DFT results

With r2SCAN meta-GGA, we obtain for a neutral Se-on-Cu antisite in CuMn2Se4 [Fd-3m] (28-atom cell, from the pure elements) a formation energy of 1.9 eV.